First-principles data

Cd2 Te3 Zn1 (space group Cc, no. 9) by bond-order (force field) -> configurational energy (Imm2 ordering taken as zero) 0.533 meV/atom
SrPbRu2O6 (space group Pmma), Pmma order with 67% unlike pairs by r2SCAN+rVV10 (remark: doubtful: it includes the strain energy of another functional's geometry) -> configurational energy (Imm2 ordering taken as zero) 1.853 meV/atom
Ge1 Si4 Sn1 (space group C2221, no. 20) by GFN1-xTB (tight binding) -> configurational energy (Imm2 ordering taken as zero) -47.19 meV/atom
Cu2 Ge1 Se3 (space group Cc, no. 9) by PBE+D3(BJ) -> configurational energy (Imm2 ordering taken as zero) 1.978 meV/atom
Hf1 N3 Ti1 V1 (space group C2/m, no. 12) by RPBE (remark: doubtful: it includes the strain energy of another functional's geometry) -> configurational energy (Imm2 ordering taken as zero) 6.139 meV/atom
Cd1 Se3 Zn2 (space group Cc, no. 9) by Stillinger-Weber (force field) -> configurational energy (Imm2 ordering taken as zero) -0.708 meV/atom
C1 Hf1 N2 Zr2 (space group C2, no. 5), C2 atomic arrangement with 50% mixed pairs by LDA (remark: doubtful: it includes the strain energy of another functional's geometry) -> configurational energy (Imm2 ordering taken as zero) -2.644 meV/atom
CaAl2HfO6 (space group Pmma), Pmma order with 33% unlike pairs by PBEsol -> configurational energy (Imm2 ordering taken as zero) 53.05 meV/atom
Br1 Cu3 I2 (space group Cm, no. 8), ordered, space group Cm by HSEsol (remark: doubtful: it includes the strain energy of another functional's geometry) -> configurational energy (Imm2 ordering taken as zero) 2.795 meV/atom
GaAl2P3 (space group Cc) by PBEsol (remark: doubtful: it includes the strain energy of another functional's geometry) -> configurational energy (Imm2 ordering taken as zero) -0.034 meV/atom
Al2 La1 Lu1 O6 (space group Pmma, no. 51), Pmma atomic arrangement with 33% mixed pairs by PBE -> configurational energy (Imm2 ordering taken as zero) 5.787 meV/atom
N3 Nb1 Ta1 Zr1 (space group C2/c, no. 15) by PET-MAD-S 1.6 (machine-learned potential) (remark: doubtful: the cells may differ in a second way, such as a distortion that only some of them made, so their differences needn't come from the stated change) -> configurational energy (Imm2 ordering taken as zero) -17.55 meV/atom
GeSc2Se2Te2 (space group P1) by PBE (remark: doubtful: it includes the strain energy of another functional's geometry) -> configurational energy (Imm2 ordering taken as zero) 31.90 meV/atom
Al1 In1 N5 Sc3 (space group C2/c, no. 15) by r2SCAN+rVV10 (remark: doubtful: it includes the strain energy of another functional's geometry) -> configurational energy (Imm2 ordering taken as zero) -16.71 meV/atom
Sn2SiGeO8 (space group Pmmn) by LDA (remark: doubtful: it includes the strain energy of another functional's geometry) -> configurational energy (Imm2 ordering taken as zero) -3.261 meV/atom
MgZn2O3 (space group Cm) by PW91 (remark: doubtful: it includes the strain energy of another functional's geometry) -> configurational energy (Imm2 ordering taken as zero) 0.638 meV/atom
Al2 Ga1 O6 Sc1 (space group Pmma, no. 51), Pmma atomic arrangement with 67% mixed pairs by AM05 (remark: doubtful: it includes the strain energy of another functional's geometry) -> configurational energy (Imm2 ordering taken as zero) 12.85 meV/atom
InGaAlP3 (space group C2221) by LDA (remark: doubtful: it includes the strain energy of another functional's geometry) -> configurational energy (Imm2 ordering taken as zero) 0.496 meV/atom
N3 Nb1 Ti1 V1 (space group C2/c, no. 15) by PBEsol (remark: doubtful: it includes the strain energy of another functional's geometry) -> configurational energy (Imm2 ordering taken as zero) -0.479 meV/atom
As2 Ga3 P1 (space group Cm, no. 8), ordered, space group Cm by PBE+D3(BJ) (remark: doubtful: it includes the strain energy of another functional's geometry) -> configurational energy (Imm2 ordering taken as zero) 2.202 meV/atom
As1 Ga3 Sb2 (space group Cm, no. 8), ordered, space group Cm by PBE (remark: doubtful: it includes the strain energy of another functional's geometry) -> configurational energy (Imm2 ordering taken as zero) -0.019 meV/atom
Mg1 S3 Zn2 (space group Cc, no. 9) by PBE (remark: doubtful: it includes the strain energy of another functional's geometry) -> configurational energy (Imm2 ordering taken as zero) -0.324 meV/atom
As3 Ga1 In2 (space group Cc, no. 9) by AM05 (remark: doubtful: it includes the strain energy of another functional's geometry) -> configurational energy (Imm2 ordering taken as zero) -2.174 meV/atom
BaPbTiSnO6 (space group Ama2) by revPBE (remark: doubtful: it includes the strain energy of another functional's geometry) -> configurational energy (Imm2 ordering taken as zero) -0.339 meV/atom
N3 Nb1 Ta1 Ti1 (space group C2/m, no. 12) by PBE (remark: doubtful: it includes the strain energy of another functional's geometry) -> configurational energy (Imm2 ordering taken as zero) 1.652 meV/atom
C1 Hf2 N2 Zr1 (space group C2/m, no. 12), ordered, space group C2/m by RPBE (remark: doubtful: it includes the strain energy of another functional's geometry) -> configurational energy (Imm2 ordering taken as zero) -0.212 meV/atom
Al1 Ga2 P3 (space group Cm, no. 8) by PBEsol -> configurational energy (Imm2 ordering taken as zero) -0.231 meV/atom
LuYAl2O6 (space group Pmma), Pmma order with 33% unlike pairs by SevenNet-l3i5 (machine-learned potential) -> configurational energy (Imm2 ordering taken as zero) 1.196 meV/atom
Ge1 O2 Si1 Sr6 (space group Pmma, no. 51), Pmma atomic arrangement with 67% mixed pairs by PBE+D3 (remark: doubtful: it includes the strain energy of another functional's geometry) -> configurational energy (Imm2 ordering taken as zero) 0.071 meV/atom
Ge2 O8 Si1 Sn1 (space group Pmmm, no. 47) by PBEsol -> configurational energy (Imm2 ordering taken as zero) 9.270 meV/atom
As1 In3 Sb2 (space group Cc, no. 9), P1 atomic arrangement with 56% mixed pairs by PBE -> configurational energy (Imm2 ordering taken as zero) -1.058 meV/atom
Cd3 S1 Se2 (space group Cm, no. 8) by PBE -> configurational energy (Imm2 ordering taken as zero) 1.658 meV/atom